Computed values

According to PBEsol, an isolated Rh solute atom in Ti5Al2C3 MAX phase has a solution energy of Rh on the Al site of -0.16 eV, a solution energy of Rh on the Al site at saturation of 1.46 eV and a change in supercell volume on replacing one aluminum atom with rhodium of -3.4 Å^3.